Simulation summary

We ran HSE06 ΔSCF on r2SCAN+rVV10 geometries on a surface Al atom (bonded to 3 O, and to Cl of the adsorbate; 0.2 Å below the adsorbate-free surface's top heavy atom) beside intact adsorbed SiMe3Cl on bare a-Al$_2$O$_3$ surface (coverage 0.90 per nm²) (remark: its lab check passed, but had no case like this; one small patch, and a learned potential made the glass; at best metastable, as a reacted form is lower) and found that its XPS chemical shift of Al 2p3/2 from the substrate component is -0.38 eV.

We ran HSE06 ΔSCF on r2SCAN+rVV10 geometries on a surface Al atom (bonded to 3 N, and to N of the adsorbate; level with the adsorbate-free surface's top heavy atom) beside intact adsorbed SiH3(NiPr2) on bare AlN(10-10) surface (coverage 1.08 per nm²) (remark: its lab check passed, but had no case like this; at best metastable, as a reacted form is lower) and found that its XPS chemical shift of Al 2p3/2 from the substrate component is 0.59 eV.